Computed values

formula & symmetry & method & result \\
\hline
Y$_4$PSe$_2$ & #166 & r2SCAN+rVV10 & Y 4d orbital occupancy per atom 2.1; DOS-weighted average of E − E$_F$ over occupied Y 4d states -2.90 eV; P 3p orbital occupancy per atom 3.9; DOS-weighted average of E − E$_F$ over occupied P 3p states -3.41 eV; Se 4p orbital occupancy per atom 4.6; DOS-weighted average of E − E$_F$ over occupied Se 4p states -4.82 eV \\
Ir$_4$Zn & #87 & r²SCAN & Ir 5d orbital occupancy per atom 8.0; DOS-weighted average of E − E$_F$ over occupied Ir 5d states -3.61 eV; Zn 3d orbital occupancy per atom 9.9; DOS-weighted average of E − E$_F$ over occupied Zn 3d states -7.47 eV \\
Sc10Al3Sb3 & P-62m & r²SCAN & Sc 3d orbital occupancy per atom 1.9; DOS-weighted average of E − E$_F$ over occupied Sc 3d states -1.39 eV; Al 3p orbital occupancy per atom 2.8; DOS-weighted average of E − E$_F$ over occupied Al 3p states -1.61 eV; Sb 5s orbital occupancy per atom 1.5; DOS-weighted average of E − E$_F$ over occupied Sb 5s states -10.19 eV \\
Ba$_4$SrCa$_{15}$ & #123 & r²SCAN & Ba 5p orbital occupancy per atom 6.0; DOS-weighted average of E − E$_F$ over occupied Ba 5p states -14.34 eV \\
Ba$_3$PaPu$_2$O$_9$ & #12 & r2SCAN+U & Pu 6d orbital occupancy per atom 1.4; band center ε_6d − E$_{VBM}$ of occupied Pu states -4.90 eV; Pu 5f orbital occupancy per atom 5.0; band center ε_5f − E$_{VBM}$ of occupied Pu states -1.77 eV; O 2p orbital occupancy per atom 4.8; band center ε_2p − E$_{VBM}$ of occupied O states -4.29 eV \\
Sr$_2$Pd$_{12}$Sb$_7$ & #147 & r²SCAN & Pd 4d orbital occupancy per atom 9.4; DOS-weighted average of E − E$_F$ over occupied Pd 4d states -3.18 eV; Sb 5s orbital occupancy per atom 1.6; DOS-weighted average of E − E$_F$ over occupied Sb 5s states -10.05 eV; Sb 5p orbital occupancy per atom 3.5; DOS-weighted average of E − E$_F$ over occupied Sb 5p states -3.77 eV \\
Sc$_2$IrGe$_2$ & #12 & r²SCAN & Sc 3d orbital occupancy per atom 1.8; DOS-weighted average of E − E$_F$ over occupied Sc 3d states -2.22 eV; Ir 5d orbital occupancy per atom 8.1; DOS-weighted average of E − E$_F$ over occupied Ir 5d states -3.15 eV; Ge 4s orbital occupancy per atom 1.4; DOS-weighted average of E − E$_F$ over occupied Ge 4s states -9.30 eV \\
Ba$_3$BiN & #194 & r2SCAN+rVV10 & N 2p orbital occupancy per atom 4.7; band center ε_2p − E$_{VBM}$ of occupied N states -1.29 eV \\
C8H14N2O9 & P21 & r2SCAN+rVV10 & N 2p orbital occupancy per atom 4.0; band center ε_2p − E$_{VBM}$ of occupied N states -6.21 eV \\
quadruple perovskite HoCu₃Fe₄O₁₂ & - & r2SCAN+U & Ho 5d orbital occupancy per atom 1.1; band center ε_5d − E$_{VBM}$ of occupied Ho states -3.24 eV; Cu 3d orbital occupancy per atom 9.1; band center ε_3d − E$_{VBM}$ of occupied Cu states -3.96 eV; Fe 3d orbital occupancy per atom 5.6; band center ε_3d − E$_{VBM}$ of occupied Fe states -5.52 eV \\
Ba$_3$Mo$_2$O$_2$(PO$_4$)$_4$ & #2 & r2SCAN+U & O 2p orbital occupancy per atom 5.0; band center ε_2p − E$_{VBM}$ of occupied O states -3.59 eV \\
YZnGa5 & P4/mmm & r²SCAN & Y 4d orbital occupancy per atom 2.4; DOS-weighted average of E − E$_F$ over occupied Y 4d states -3.12 eV; Zn 3d orbital occupancy per atom 9.9; DOS-weighted average of E − E$_F$ over occupied Zn 3d states -8.23 eV; Ga 4s orbital occupancy per atom 1.2; DOS-weighted average of E − E$_F$ over occupied Ga 4s states -6.21 eV \\
SrPt$_3$Ag$_2$ & #191 & r²SCAN & Pt 5d orbital occupancy per atom 9.2; DOS-weighted average of E − E$_F$ over occupied Pt 5d states -2.65 eV; Ag 4d orbital occupancy per atom 9.8; DOS-weighted average of E − E$_F$ over occupied Ag 4d states -4.83 eV \\
HfVRhAl & #216 & r²SCAN & Al 3p orbital occupancy per atom 2.5; band center ε_3p − E$_{VBM}$ of occupied Al states -3.10 eV \\
Na$_4$Ag$_2$SbP & #38 & r²SCAN & P 3p orbital occupancy per atom 4.5; band center ε_3p − E$_{VBM}$ of occupied P states -1.51 eV \\
CaFeAgP & #129 & r²SCAN & Fe 3d orbital occupancy per atom 6.9; DOS-weighted average of E − E$_F$ over occupied Fe 3d states -2.90 eV; Ag 4d orbital occupancy per atom 9.9; DOS-weighted average of E − E$_F$ over occupied Ag 4d states -5.03 eV; P 3p orbital occupancy per atom 4.3; DOS-weighted average of E − E$_F$ over occupied P 3p states -4.19 eV \\
C$_{12}$H$_8$CuN$_5$S$_2$ & #2 & r2SCAN+rVV10 & H 1s orbital occupancy per atom 0.6; band center ε_1s − E$_{VBM}$ of occupied H states -6.76 eV; S 3p orbital occupancy per atom 3.8; band center ε_3p − E$_{VBM}$ of occupied S states -4.41 eV \\
LiBiP$_2$O$_7$ & #4 & r²SCAN & O 2p orbital occupancy per atom 5.0; band center ε_2p − E$_{VBM}$ of occupied O states -2.97 eV \\
Cu$_3$SnO$_4$ & #121 & r2SCAN+U & O 2p orbital occupancy per atom 5.1; DOS-weighted average of E − E$_F$ over occupied O 2p states -4.61 eV \\
Ti$_6$SiN$_4$ & #63 & r²SCAN & Ti 3d orbital occupancy per atom 2.7; DOS-weighted average of E − E$_F$ over occupied Ti 3d states -3.08 eV; Si 3p orbital occupancy per atom 3.1; DOS-weighted average of E − E$_F$ over occupied Si 3p states -3.47 eV; N 2p orbital occupancy per atom 4.2; DOS-weighted average of E − E$_F$ over occupied N 2p states -5.48 eV \\
Sc2Ti2SbAs & I4mm & r²SCAN & Sb 5p orbital occupancy per atom 3.9; DOS-weighted average of E − E$_F$ over occupied Sb 5p states -3.56 eV; As 4s orbital occupancy per atom 1.6; DOS-weighted average of E − E$_F$ over occupied As 4s states -11.71 eV; As 4p orbital occupancy per atom 4.0; DOS-weighted average of E − E$_F$ over occupied As 4p states -3.76 eV \\
Tl$_2$Cu$_2$Zr$_3$S$_8$ & #12 & r²SCAN & S 3p orbital occupancy per atom 4.7; band center ε_3p − E$_{VBM}$ of occupied S states -3.02 eV \\
NaLiOsCl$_6$ & #163 & r²SCAN & Os 5d orbital occupancy per atom 6.0; band center ε_5d − E$_{VBM}$ of occupied Os states -3.54 eV; Cl 3p orbital occupancy per atom 5.5; band center ε_3p − E$_{VBM}$ of occupied Cl states -3.32 eV \\
Ba5La3Ga4O16 & P1 & r²SCAN & Ba 5p orbital occupancy per atom 5.9; DOS-weighted average of E − E$_F$ over occupied Ba 5p states -10.48 eV; La 5d orbital occupancy per atom 1.2; DOS-weighted average of E − E$_F$ over occupied La 5d states -1.96 eV; La 4f orbital occupancy per atom 0.2; DOS-weighted average of E − E$_F$ over occupied La 4f states -1.10 eV \\